Calculations on K6MnO4 [P63mc] with RPBE yield a maximum site-projected spin moment of 4.132 Bohr magnetons.
With PET-OMat-S (machine-learned potential), we obtain for GaIr4Zr2Sr2 [C2/m] a heat of formation of -0.5 eV atom⁻¹.
Calculations on the (100) facet of AlIn2Cu3O6 [C2/m] (t_film = 14.1 Å) with GGA-PBEsol yield an electron affinity (EA) of 5.5 eV.
Calculations on GaInPAs [R3m] with DFT-LDA yield a cell volume per atom of 24 Å^3/atom.
Calculations on an isolated sheet of Sb2S3 [R-3m] (2 monolayers) with HSE06@PBE yield an ionization potential of 5.8 eV.
With WC, we obtain for the (100) facet of VScSi2 [Pmn21] (t_film = 5.4 Å) (remark: doubtful: it includes the strain energy of another functional's geometry) a surface energy γ of 1.9 J m⁻².
With GGA-PBEsol, we obtain for GaIn3P4 [Amm2] a heat of formation of -0.2 eV atom⁻¹.
With GGA-PBE, we obtain for TiNbInC [P-6m2] a cell volume per atom of 15 Å^3/atom.
With GGA-PBE, we obtain for a neutral carbon monovacancy (V(C)) (4-fold site) in Al6C3N2 [R-3m] (33-atom host supercell, chemical potentials taken from the elemental phases) an E_f of 2.2 eV.
Calculations on an isolated sheet of tellurantimony (Sb2Te3) (1L nanosheet) with PBE+D3(BJ) yield an ionization potential of 4.9 eV.
With GGA-PBEsol, we obtain for SnGe3O8 [C2/m] a direction-averaged hole mass m_h (harmonic mean) of 1.332 mₑ and a maximum phonon frequency at Γ (simulation cell) of 792.1 cm^-1.
With r2SCAN+D3(BJ), we obtain for an isolated sheet of BiSbSeTe2 [R3m] (1L nanosheet) (remark: doubtful) an electron affinity (EA) of 4.3 eV.